Computed values

r2SCAN meta-GGA run on trigonal Ba₃TaNbTiO₉ in No. 156 finished: formation energy per atom = -3.3 eV/atom
r2SCAN meta-GGA run on monoclinic Li₂H₂Zn₂C₂SeO₇ in No. 6, middle dopant–dopant configuration finished: calculated largest eigenvalue gap in the neighborhood of the Fermi level = 1.635 eV, calculated ε(lowest unoccupied) − ε(highest occupied) = 1.635 eV
BLYP run on monoclinic Sr₃Ag₂Ga₇ in No. 12, neutral Ag vacancy, 36-atom supercell finished: density of states within about 0.4 eV of the Fermi energy = 0.403 states/eV per atom
r²SCAN+D4 run on tetragonal BaAl₂S₄(1 0 0) surface in No. 97, 11.5 Å thick layer finished: calculated smallest valence-to-conduction band gap at the same k-point = 3.858 eV; vs measured: bulk BaAl2S4 (cubic, Pa-3): band gap 4.1 eV
r2SCAN meta-GGA run on cubic CaPdBi(1 1 0) surface in No. 216, 7.1 Å thick layer finished: calculated bandgap energy = 0.0 eV
DFT (PBEsol) run on rhombohedral RuNi₃Si₄ in No. 146, neutral Ni antisite on the Si site (next to 5 Ni, 2 Ru and 6 Si), 32-atom supercell, referenced to the pure elements finished: ΔEf = 0.0 eV
HSEsol run on orthorhombic Ti₂MoC₃(0 0 1) surface in No. 62, 9.1 Å thick layer finished: density of states within about 0.2 eV of the Fermi energy = 0.312 states/eV per atom
HISS+SOC run on tetragonal MgAuZn₂(1 0 0) surface in No. 139, 6.0 Å thick layer (remark: doubtful) finished: density of states within about 0.2 eV of the Fermi energy = 0.333 states/eV per atom
DFT (PBEsol) run on tetragonal Ti₄WGe₃(1 0 1) surface in No. 140, 6.8 Å thick layer finished: density of states within about 0.2 eV of the Fermi energy = 1.059 states/eV per atom
DFT (PBEsol) run on monoclinic Ta₅Al in No. 10 finished: density of states within about 0.4 eV of the Fermi energy = 0.932 states/eV per atom
SevenNet-l3i5 (machine-learned potential) run on hexagonal Sc₂Mn₃Fe in No. 194, neutral Sc antisite on the Fe site, 36-atom supercell, referenced to the pure elements finished: ΔEf = 1.3 eV
mBEEF run on orthorhombic ZrIrAs in No. 44 finished: density of states within about 0.2 eV of the Fermi energy = 0.343 states/eV per atom
MACE-MPA-0 (machine-learned potential) run on tetragonal BaMg₄Ge₃ in No. 123, neutral Ge vacancy (8-fold site), 32-atom supercell, referenced to the pure elements finished: ΔEf = 1.9 eV
BLYP run on hexagonal Nb₄NiInC₂ in No. 187 finished: calculated bandgap energy = 0.0 eV
DFT (PBEsol) run on monoclinic Ga₂Al₄P₃As₃ in No. 8, substitutional Si impurity at the P site (site 3 of 3), 1-in-6 replacement (remark: doubtful: it relaxed to a cell whose proportions differ from the given one's by over 8%) finished: net spin magnetic moment per cell = 0.122 μ_B, highest spin moment of any atom = 0.022 μ_B
HSE03 run on rhombohedral MgZr₃Rh₄(112̄0) surface in No. 166, 9.1 Å thick layer finished: calculated bandgap energy = 0.0 eV
optB86b-vdW run on TiBi2 in I4/mcm, (101) surface, 4.5 Å film (remark: doubtful: it includes the strain energy of another functional's geometry) finished: surface energy per unit area = 0.8 J m⁻²
PET-OMat-S (machine-learned potential) run on Hf2WTiO8 in Cmm2, (010) surface, 10.1 Å film finished: surface energy per unit area = 0.8 J m⁻²
HSE06 hybrid DFT run on monoclinic CdHg₄Zn₃Te₈ in No. 8 finished: calculated largest eigenvalue gap in the neighborhood of the Fermi level = 0.634 eV, calculated ε(lowest unoccupied) − ε(highest occupied) = 0.634 eV
r²SCAN-L run on trigonal In₆NP₅ in No. 156, neutral N antisite on the In site (site 1 of 6), 36-atom supercell finished: calculated ε(lowest unoccupied) − ε(highest occupied) = 0.000 eV
PET-OMat-S (machine-learned potential) run on Ni9Ga3B2C in P-3m1 finished: formation energy per atom = -0.2 eV/atom
HSEsol run on monoclinic Y₂GaSnGe in No. 8 finished: density of states within about 0.4 eV of the Fermi energy = 0.398 states/eV per atom, mixing enthalpy with respect to Immm Y₂GaGe₂ and Immm Y₂GaSn₂ = 21.40 meV per atom
SevenNet-0 (machine-learned potential) run on EuAgP in P63/mmc, neutral N interstitial, 24-atom cell, from the pure elements finished: ΔEf = 0.6 eV
DFT (PBEsol) run on Ta2Ni3 in P4/nmm finished: density of states within about 0.2 eV of the Fermi energy = 0.491 states/eV per atom, modulus of rigidity (Hill average) = 87.29 GPa, Young's modulus (Voigt–Reuss–Hill average) = 232.9 GPa, stiffness matrix element C11 = 298.4 GPa, stiffness matrix element C12 = 225.1 GPa, stiffness matrix element C13 = 168.3 GPa